DFT results

H substituting for O at the 180° domain wall on (100) in ferroelectric orthorhombic (Pca2_1) Hf0.5Zr0.5O2, with the tetragonal pattern reversed and the polar layers in register, cations ordered in planes that alternate along c, charge +1, defect at (0.25, 0.75, 0.25) of the non-polar parent's cell, 3-fold O site, one defect per 51 Å² of wall by HSE06 on r2SCAN+rVV10 geometries (remark: not checked against measurements; the two domains differ here, though by symmetry they shouldn't; uncorrected for its images' field, which can attract the wall) → energy difference between the two domains (absolute value) 0.036 eV
gaseous BCl2(OtBu), name: (tert-butoxy)dichloroborane by B2GP-PLYP-D3(BJ)//ωB97X-D3(BJ) (remark: not checked against measurements) → VIE 10.81 eV, adiabatic ionization energy 10.11 eV
amorphous InGaZnO4, O atom (bonded to 2 In and 1 Ga; 2.94 Å from the defect) at an O vacancy (charge 0; the missing O was bonded to 1 In and 3 Zn; nearest metals Zn at 1.6 Å, Zn at 1.8 Å, In at 1.9 Å, Zn at 2.5 Å and Ga at 3.3 Å) by LAK on r2SCAN geometries (remark: such values missed their lab check; a learned potential made the glass) → C_Q(¹⁷O) 4.35 MHz
monoclinic (P21/c) HfO2 with Zr on 25% of the cation sites, the dopants successively filling adjacent cation planes perpendicular to the polar phase's b axis, Hf24Zr8O64 supercell, zero stress by r2SCAN+rVV10 → mass density ρ 9.098 g/cm³, effective polar optical phonon frequency 347 cm-1
zinc blende GaN with Li on 2.08% of the cation sites and Zr on 4.17% of the cation sites, stress-free, one quasi-random Ga45Zr2LiN48 cell by DFT-LDA (remark: the same calculation in HSE06 missed its lab check) → computed bandgap energy (counting any defect levels) 1.54 eV
orthorhombic titanium disilicide (No. 63), Ti randomly substituted for Si, concentration 9% on the silicon sublattice, 6.1 per 100 sites overall, frozen ions, orientationally averaged by PBEsol + Kubo-Greenwood (remark: not checked against measurements) → ρ0 185 μΩ·cm, ρ_res/c (c = defect concentration) 31 μΩ cm per % of sites
Σ29 (423)[11-2] symmetric tilt grain boundary in CsCl-type RuAl by r2SCAN + Landauer transport (remark: this method missed its lab check on pure metals' clean boundaries) → specific resistance 1.07 fΩ m², average probability of electron reflection 59.7 %, conductance per area from the Landauer formula 0.5561 ×10¹⁵ S/m²
trigonal Pt2Al3 (No. 164), substitutional Al on the Pt sublattice paired with a single Pt vacancy by r2SCAN meta-GGA (remark: this method missed its lab check on diffusion in compounds) → effective defect formation energy in the stoichiometric compound at 300 °C 3.31 eV
Ce-doped antipolar orthorhombic Pbca ZrO2 with 6.25% of the cation sites occupied by Ce, Zr30Ce2O64 SQS supercell, one configuration, matched to the polar phase's (001) plane at 0% biaxial strain, own lowest-energy orientation by r2SCAN meta-GGA (remark: not checked against measurements) → ΔE relative to the polar Pca2_1 film -4.5 meV per formula unit
TaSi2 (P6222), Co on Si's site by RPBE on r2SCAN geometries (remark: not checked against measurements) → solution energy of Co relative to bulk Co and bulk Si 0.81 eV
near-interfacial V_O in an amorphous Al2O3/InGa3Zn2O8 bilayer, both layers amorphous, 2.6 Å into the amorphous InGa3Zn2O8 from interface 1, total charge +1, reaction: H in the O vacancy → the vacancy + H on a nearby anion by HSE06 + transition-state theory with a kT/h prefactor (remark: one path at one site in one model; not checked against measurements) → log10(k_forward [s⁻¹]), ZPE included, at 125 °C 2.0, log10(k_forward [s⁻¹]), ZPE included, at 400 °C 6.7
a-InGaZnO (In:Ga:Zn = 10:1:1), In atom (bonded to 6 O; 3.90 Å from the defect) at an O vacancy holding one H (charge +1; as H on metal; the missing O was bonded to 4 In; nearest metals In at 2.1 Å, In at 2.2 Å, In at 2.3 Å, In at 2.6 Å and In at 3.5 Å) by LAK on r2SCAN geometries (remark: such values missed their lab check, which had only other elements; a learned potential made the glass) → ¹¹⁵In NMR quadrupolar coupling parameter C_Q 201 MHz
4H-carborundum (No. 186), Ag_Si center, at a hexagonal (h) Si lattice site, total spin moment 3 μB in the 0 charge state and 2 μB in the -1 charge state by HISS (remark: the spin is unsure) → offset ΔQ of the potential energy curve minima for charge states 0 and -1 0.81 amu^½ Å, largest atomic displacement between the 0 and -1 charge states 0.05 Å
sp²-hybridized amorphous BN, reaction B-N + H2 → B-H + H-N of one molecule with one B-N bond, for cleavage of one 1.48 Å bond selected for a low transition-state energy, where the attacked B has 3 N neighbors and the departing N has 3 B neighbors, with angles of 102° and 143° to the bond at that N by transition-state theory on r2SCAN+rVV10 (remark: not checked against measurements; the glass is a bond-switching model; may be several orders of magnitude too high; the highest of 3 saddles; the H passes by way of another atom; no tunnelling or back reaction) → log10 rate coefficient (s⁻¹, molecule already at the bond, 25 °C) 3.4, log10 of the number of reactions per bond per second at 25 °C when equilibrated with the gas at 1 bar 2.0
clean Si(100)-p(2×2) with buckled dimers, reaction PH3 → PH2* + H*, A = 1.18 nm², P = 10 Pa by transition-state theory on HSE06-D3(BJ)//r2SCAN+rVV10 (remark: r2SCAN+rVV10 missed its lab check on sticking probabilities; a lower path may exist) → Arrhenius Ea of the reaction from the adsorbed state at 250 °C 0.42 eV, decadic logarithm of the rate coefficient in s⁻¹ for reaction out of the adsorbed state at 250 °C 8.4, log10 of the reverse rate constant in s⁻¹ at 250 °C 0.2, log10 of the forward rate per site in s⁻¹ at 250 °C, ignoring the reverse reaction 4.6
NH2 on 2×1-reconstructed Si0.5Ge0.5(100) with both atoms of each dimer capped by one Cl, associative (non-dissociative) adsorption at 0.82 nm⁻² by r2SCAN+rVV10 (remark: not checked against measurements; distant slab atoms move, so it may depend on the cell's size; one random arrangement of the alloy; at best metastable, as a reacted form is lower in r2SCAN+rVV10; a bond of the surface opens) → adsorption energy, defined as E(adsorbate/surface) − E(surface) − E(free adsorbate) -2.08 eV
intermediate for Al-O bond breaking in Al2O3 wet etching by aqueous F⁻ (cluster model Al(OH)F(H2O)-OAl(OH)2(H2O)), 3 further explicit waters, etchant at 1 mol/L, a path on which the metal first binds the new group; at this point: with the bond whole and a new group other than water on the metal by ωB97M-V/SMD//B3LYP-D4 → Al(central)–O(leaving) Wiberg index 0.47, charge of the central Al in Knizia's intrinsic atomic orbital scheme 1.64 e, IAO charge q(O) of the leaving atom -0.93 e
gaseous GaMe2Br, name: bromodimethylgallium by ωB97X-D3(BJ) → Ga partial atomic charge (Hirshfeld) 0.51 e, q_Hirshfeld per Me ligand -0.13 e, Br partial atomic charge (Hirshfeld) -0.25 e
tetragonal niobium trialuminide (No. 139), F bound to the Al vacancy, lowest-energy Al site, F coordinated by 1 Al and 2 Nb by r2SCAN meta-GGA → smallest ħω of the three localized F modes in a rigid host lattice 33 meV, ħω_2 of F in the frozen host (ω1 ≤ ω2 ≤ ω3) 36 meV, highest F vibrational frequency ħω in the rigid-lattice approximation 40 meV
a-InGaZnO (In:Ga:Zn = 1:3:2), O atom (neighbours Ga at 1.94 Å (which has 4 O), Ga at 1.94 Å (4 O), Zn at 2.11 Å (4 O), In at 2.24 Å (5 O); 3.72 Å from the defect) at an O vacancy (charge +2; the missing O was bonded to 2 In, 1 Ga and 1 Zn; nearest metals Ga at 2.1 Å, In at 2.3 Å, Zn at 2.5 Å, In at 2.7 Å and Ga at 3.6 Å) by r2SCAN meta-GGA (remark: such values missed their lab check; a learned potential made the glass; includes a lasting rearrangement of the glass) → C_Q(¹⁷O) -2.38 MHz, EFG tensor asymmetry 0.49
amorphous Si3N4 terminated with 4.3 F atoms and 4.3 NH groups per nm², etch step (*N)3SiF + HF(g) + NH3(g) → (*N)2SiF2 + *NH + NH3(g) (HF breaking the Si-N back bond, with NH3 as the proton's relay), cleavage of the 1.80 Å bond of the Si initially coordinated by F at 1.58 Å and N at 1.73, 1.77 and 1.80 Å, cell area 1.16 nm² by r2SCAN+rVV10 (remark: its edge-sharing tetrahedra may be unusually reactive; one patch of a glass that a learned potential made; one site of one small amorphous model; the surface is metastable, as it has a lower form) → highest occupied eigenvalue of the reacted slab, referenced to the vacuum level, with no gas-phase products present -6.28 eV, vacuum-referenced energy of the slab's lowest unoccupied state after reaction and desorption of any volatile product -2.10 eV, change in outward dipole moment per cell after the reaction step and removal of any gaseous product, relative to the surface before the step -0.02 e Å
gaseous GeOCl2, name: dichlorooxogermanium by binary-encounter-Bethe (BEB) theory on Hartree-Fock orbitals with an ωB97M-V threshold (remark: not checked against measurements) → rate coefficient for ionization by electron impact (Maxwell–Boltzmann distribution, k_BT_e = 2 eV) 1.1e-16 m³/s, rate coefficient for ionization by electron impact (Maxwell–Boltzmann distribution, k_BT_e = 3 eV) 1.2e-15 m³/s, rate coefficient for ionization by electron impact (Maxwell–Boltzmann distribution, k_BT_e = 5 eV) 1e-14 m³/s, rate coefficient for ionization by electron impact (Maxwell–Boltzmann distribution, k_BT_e = 10 eV) 6.1e-14 m³/s
polar Pca2₁ phase of Hf0.5Zr0.5O2 with 3.12 cat.% Sr and compensating vacancies on 1.56% of O sites, (001)-oriented film at -2% biaxial strain, single Zr16Hf15SrO63 special quasirandom structure by r2SCAN+rVV10 (remark: not checked against measurements) → unit-cell edge length a 5.156 Å, lattice parameter b 4.945 Å, c-axis lattice constant 5.156 Å
substrate-free HfO2 film with a thickness of 6 cation layers, cut parallel to the (100) plane of the polar Pca21 crystal, c-axis polarization, 1 H2O added to each side of the slab, in-plane cell area 25 Å² by one-shot HSE06 on r2SCAN+rVV10 orbitals and geometries (remark: not checked against measurements; sensitive to the arrangement of H; the k-mesh can miss a band edge) → electron affinity (EA) based on the bulk conduction band edge, averaged over the top and bottom surfaces 1.74 eV